Simulation summary

1. zinc oxide [P6$_{3}$mc], wurtzite-type, sheared along [$\bar{1}$$\bar{1}$23] on (11$\bar{2}$2) with the remaining stresses relaxed to zero: PBEsol (remark: not checked against measurements) engineering shear strain at peak shear stress 24.5 %
2. amorphous In-Ga-Zn oxide (In:Ga:Zn = 1:1:2), O atom (of a hydroxyl; neighbours Ga at 1.88 Å (which has 4 O), Zn at 2.03 Å (3 O), In at 2.30 Å (6 O); H at 1.033 Å; 1.03 Å from the defect) at interstitial H (charge -1; as a hydroxyl; nearest metals Ga at 2.3 Å, Zn at 2.4 Å, Zn at 2.5 Å, Ga at 2.6 Å and In at 2.8 Å): LAK ΔSCF on r2SCAN geometries (remark: a learned potential made the glass; metals trap two of the electrons, and in HSE06 such forms are almost never as stable as charge +1; includes a lasting rearrangement of the glass; without the cell's charged background, about 0.2 eV higher per unit of positive charge) oxygen 1s core-level binding energy minus its mean value in the film without defects 1.60 eV
3. H_i near the interfaces of the HfO$_{2}$/SiO$_{2}$/Si(110) stack, 2.3 Å into the amorphous HfO2 from interface 3, the second interface of SiO2 with HfO2, bonded to 1 O at charge +1, bonded to 3 Hf at charge -1: HSE06 (remark: one site in one model; its depth differs with its charge) net spin moment, q = +1 0.00 μB, shortest bond length of the H atom, to O, charge state +1 0.973 Å, atomic charge of H in the intrinsic atomic orbital basis, charge state +1 0.39 e
4. hydroxylated (101) surface of α-cristobalite SiO$_{2}$, 4.9 OH nm⁻², all single silanols, reaction O-HfCl3* + MeOH → O-HfCl2(OMe)* + HCl (co-reactant's ligand exchange; following O-H* + HfCl4 → O-HfCl3* + HCl; the grafted Hf is bonded to one O and one OH of the surface), slab model with a 1.63 nm² lateral cell: transition-state theory on RPBE//r2SCAN+rVV10 (remark: r2SCAN+rVV10 missed its lab check on barriers; the products lie above the transition state) log10 of the surface reaction rate constant in s⁻¹, starting from the adsorbed state, at 400 °C 6.8
5. Si DB backed by three Si atoms near the Si(001)/Al$_{2}$O$_{3}$ interface, 0.9 Å into the Si from interface 1, the upper (001) face of Si against Al2O3, total charge 0, reaction: Si-H + H2O → Si-OH + H2: HISS + transition-state theory with a kT/h prefactor (remark: one path at one site in one model; a route with other bond changes is lower; an end point may not be fully relaxed; more than one step, with one saddle converged; not checked against measurements) log₁₀ of the forward reaction rate (s⁻¹) including zero-point energy at 125 °C 5.3, log₁₀ of the forward reaction rate (s⁻¹) including zero-point energy at 400 °C 8.7
6. polar Pca2₁ phase of Hf$_{0.5}$Zr$_{0.5}$O$_{2}$ with 6.25 cat.% Sc and compensating vacancies on 1.56% of O sites, one Hf$_{15}$Zr$_{15}$Sc$_{2}$O$_{63}$ quasi-random supercell as a single-domain (111) film, equibiaxial strain of +2%, Voigt axes set with 1 on the long axis and 3 on the polarization vector counted from the fluorite structure: PBEsol (remark: not checked against measurements) 33 component of the piezoelectric stress tensor e -1.19 C m⁻², 31 component of the piezoelectric stress tensor e -2.16 C m⁻², 32 component of the piezoelectric stress tensor e -1.71 C m⁻², 15 component of the piezoelectric stress tensor e -0.33 C m⁻², 24 component of the piezoelectric stress tensor e 0.77 C m⁻²
7. bare (100) face of TiN, reaction MoOF4 → MoOF3* + F* at a full inhibitor layer of butanethiol (bound by BuSH → C4H9S* + ½ H2; 5.6 per nm²), less one molecule per cell,, 1.78 nm² of surface per supercell: rev-vdW-DF2//r2SCAN+rVV10 (remark: not checked against measurements; from a constrained structure, not a true saddle; the inhibitors move aside, over an unknown barrier; the reference layer relaxed to a lower form; the top may be a constrained point on the way into the layer) ΔE$_{TS}$ (vs. separated reactants) -0.56 eV, change in transition-state energy due to the inhibitor (inhibited − uninhibited, most favorable site on each) 2.69 eV
8. reaction Al(CH3CH(CH2)CH3)2(CH2CHCH2)* → Al(CH3CH(CH2)CH3)(CH2CHCH2)* + CH3CH(CH2)CH3* on Al/Ni-terminated NiAl(110): r2SCAN+rVV10//rev-vdW-DF2 (remark: the same calculation in rev-vdW-DF2 missed its lab check; the barrier may be far too high, as the path may not begin at the reactant's lowest pose) E$_{a}$ from the adsorbed reactant 0.41 eV, transition-state energy relative to the gas-phase reactant -1.42 eV
9. polar Pca2₁ phase of ZrO$_{2}$ with 6.25 cat.% Er and compensating vacancies on 1.56% of O sites, unstressed, disorder represented by a single Zr$_{30}$Er$_{2}$O$_{63}$ quasirandom cell: HSE06 (remark: not checked against measurements) tr(ε$_{∞}$)/3 4.61
10. two-atom system of uncharged C and Na in free space, lowest-energy electronic solution found, classical scattering integral over the repulsive part of the pair potential, energy as E$_{CM}$: scalar-relativistic CCSD(T) (remark: not checked against measurements) MTCS at 100 eV 1.53 Å², MTCS at 300 eV 0.775 Å², MTCS at 1000 eV 0.315 Å², MTCS at 3000 eV 0.106 Å²
11. zinc-blende cadmium sulfide [F$\bar{4}$3m], interstitial O atom: DD-RSH-CAM (remark: a lower state may be missing; a charge may not be stable; this method missed its lab check) transition level (2-/0) above E$_{v}$ 2.57 eV, transition level (2-/0) below E$_{c}$ 0.11 eV
12. substitutional Mo on the Ni site in amorphous Ni$_{50}$Zr$_{50}$, site average: r2SCAN (remark: not checked against measurements; a learned potential made the glass; only 2 sites gave a value) substitution energy with bulk Mo and bulk Ni as reference states 1.48 eV